Computed values

Y$_{2}$Pd$_{4}$AuGe$_{3}$ (P$\bar{4}$m2) | r²SCAN | field gradient Vzz (Au): -8.90 ×10²¹ V/m² | field gradient's asymmetry (Au): 0.00 | quadrupole coupling size (Au): 118 MHz | highest NQR line (Au): 58.9 MHz
Ti$_{6}$IrN (P$\bar{1}$) | r²SCAN | field gradient Vzz (Ir): 24.8 ×10²¹ V/m² | field gradient's asymmetry (Ir): 0.20 | quadrupole coupling size (Ir): 489 MHz | highest NQR line (Ir): 246 MHz
CeHgBr$_{6}$ (P$\bar{3}$1m) | r²SCAN+rVV10 | field gradient Vzz (Ce): -2.38 ×10²¹ V/m² | field gradient Vzz (Hg): -3.90 ×10²¹ V/m² | field gradient's asymmetry (Hg): 0.02 | quadrupole coupling size (Hg): 36.5 MHz | highest NQR line (Hg): 18.3 MHz
Sr$_{2}$AuPaS$_{5}$ (Cmc2$_{1}$) | r²SCAN+rVV10 | field gradient Vzz (Au): 35.8 ×10²¹ V/m² | field gradient's asymmetry (Au): 0.59 | quadrupole coupling size (Au): 473 MHz | highest NQR line (Au): 250 MHz
Ni$_{3}$Pt$_{2}$Al$_{4}$ (C2/m) | r²SCAN | field gradient Vzz (Pt): 12.8 ×10²¹ V/m² | field gradient's asymmetry (Pt): 0.33
Hg$_{3}$Se$_{2}$F$_{2}$ (I2$_{1}$3) | r²SCAN | field gradient Vzz (Hg): -50.6 ×10²¹ V/m² | field gradient's asymmetry (Hg): 0.30 | quadrupole coupling size (Hg): 473 MHz | highest NQR line (Hg): 240 MHz
Sr$_{2}$AuGaN (P2$_{1}$/m) | r²SCAN | field gradient Vzz (Au): 30.8 ×10²¹ V/m² | field gradient's asymmetry (Au): 0.34 | quadrupole coupling size (Au): 407 MHz | highest NQR line (Au): 208 MHz
Rh$_{3}$Ir$_{2}$Pt$_{4}$ (C2/m) | r²SCAN | field gradient Vzz (Ir): -0.44 ×10²¹ V/m² | field gradient's asymmetry (Ir): 0.34 | quadrupole coupling size (Ir): 8.74 MHz | highest NQR line (Ir): 4.45 MHz
K$_{3}$HgI$_{3}$ (R$\bar{3}$) | r²SCAN+rVV10 | field gradient Vzz (Hg): 2.10 ×10²¹ V/m² | field gradient's asymmetry (Hg): 0.00
Cs$_{2}$HgCl (Cmcm) | r²SCAN+rVV10 | field gradient Vzz (Hg): 16.8 ×10²¹ V/m² | field gradient's asymmetry (Hg): 0.56 | quadrupole coupling size (Hg): 158 MHz | highest NQR line (Hg): 82.8 MHz
BiU2O2 (I4/mmm) | r²SCAN | field gradient Vzz (Bi): -7.13 ×10²¹ V/m² | field gradient's asymmetry (Bi): 0.07 | quadrupole coupling size (Bi): 72.8 MHz | highest NQR line (Bi): 12.1 MHz | field gradient Vzz (O): 0.28 ×10²¹ V/m² | field gradient's asymmetry (O): 0.83
La$_{2}$Ni$_{3}$Ir (R$\bar{3}$m) | r²SCAN | field gradient Vzz (Ir): -31.1 ×10²¹ V/m² | field gradient's asymmetry (Ir): 0.00 | quadrupole coupling size (Ir): 613 MHz | highest NQR line (Ir): 307 MHz
TaW$_{4}$Ir$_{5}$ (P4/mmm) | r²SCAN | field gradient Vzz (Ta): -2.42 ×10²¹ V/m² | quadrupole coupling size (Ta): 186 MHz | highest NQR line (Ta): 39.8 MHz
Rh$_{3}$Ir$_{2}$Pd (P4/mmm) | r²SCAN | field gradient Vzz (Ir): 0.06 ×10²¹ V/m² | field gradient's asymmetry (Ir): 0.00 | quadrupole coupling size (Ir): 1.12 MHz | highest NQR line (Ir): 0.558 MHz
VWNiIr (Pmmm) | r²SCAN | field gradient Vzz (W): -5.89 ×10²¹ V/m² | field gradient's asymmetry (W): 0.78
Ir2Ga2Si (P-3m1) | r²SCAN | field gradient Vzz (Ir): -2.45 ×10²¹ V/m² | field gradient's asymmetry (Ir): 0.00 | quadrupole coupling size (Ir): 48.3 MHz | highest NQR line (Ir): 24.2 MHz
CaLaPtGa (Amm2) | r²SCAN | field gradient Vzz (Pt): 33.3 ×10²¹ V/m² | field gradient's asymmetry (Pt): 0.47
Ca8NiAu2 (C2/m) | r²SCAN | field gradient Vzz (Au): 12.2 ×10²¹ V/m² | field gradient's asymmetry (Au): 0.15
IrInGe (Pnma) | r²SCAN | field gradient Vzz (Ir): -14.0 ×10²¹ V/m² | field gradient's asymmetry (Ir): 0.50 | quadrupole coupling size (Ir): 276 MHz | highest NQR line (Ir): 144 MHz
TlAgHgCl$_{5}$ (C2/c) | r²SCAN+rVV10 | field gradient Vzz (Ag): -7.67 ×10²¹ V/m² | field gradient's asymmetry (Ag): 0.65 | field gradient Vzz (Hg): 22.4 ×10²¹ V/m² | field gradient's asymmetry (Hg): 0.16
Fe2OsBr8 (C2/m) | r²SCAN+U+rVV10 | field gradient Vzz (Os): 37.6 ×10²¹ V/m² | field gradient's asymmetry (Os): 0.08 | quadrupole coupling size (Os): 783 MHz | highest NQR line (Os): 392 MHz
HgGaSbTe (R3m) | r²SCAN+rVV10 | field gradient Vzz (Hg): -16.9 ×10²¹ V/m² | field gradient's asymmetry (Hg): 0.00 | quadrupole coupling size (Hg): 158 MHz | highest NQR line (Hg): 79.2 MHz
Sr$_{2}$PdAuP$_{2}$ (P$\bar{6}$m2) | r²SCAN | field gradient Vzz (Au): 48.3 ×10²¹ V/m² | field gradient's asymmetry (Au): 0.00
LaMg$_{2}$PtIn (I4mm) | r²SCAN | field gradient Vzz (Pt): -24.1 ×10²¹ V/m² | field gradient's asymmetry (Pt): 0.00
YRu$_{2}$IrC (P4/mmm) | r²SCAN | field gradient Vzz (Ir): -8.83 ×10²¹ V/m² | field gradient's asymmetry (Ir): 0.00 | quadrupole coupling size (Ir): 174 MHz | highest NQR line (Ir): 87.1 MHz | field gradient Vzz (C): 0.03 ×10²¹ V/m²
Ni8PtGe2 (Immm) | r²SCAN | field gradient Vzz (Pt): 6.28 ×10²¹ V/m² | field gradient's asymmetry (Pt): 0.61
Cs3IrCl7 (P4/mbm) | r²SCAN+rVV10 | field gradient Vzz (Ir): -40.7 ×10²¹ V/m² | field gradient's asymmetry (Ir): 0.00 | quadrupole coupling size (Ir): 802 MHz | highest NQR line (Ir): 401 MHz
Hf$_{4}$AuZn$_{3}$ (Pmm2) | r²SCAN | field gradient Vzz (Au): 40.2 ×10²¹ V/m² | field gradient's asymmetry (Au): 0.08 | quadrupole coupling size (Au): 532 MHz | highest NQR line (Au): 266 MHz
MnCr2IrO8 (Cmmm) | r²SCAN+U | field gradient Vzz (Mn): 3.10 ×10²¹ V/m²
ScPt$_{4}$Zn$_{3}$ (I4/mmm) | r²SCAN | field gradient Vzz (Pt): 16.8 ×10²¹ V/m² | field gradient's asymmetry (Pt): 0.06
Sr$_{2}$AuO$_{3}$ (Immm) | r²SCAN | field gradient Vzz (Au): 39.4 ×10²¹ V/m² | field gradient's asymmetry (Au): 0.25
LaAuZn (Pnma) | r²SCAN | field gradient Vzz (Au): 31.7 ×10²¹ V/m² | field gradient's asymmetry (Au): 0.02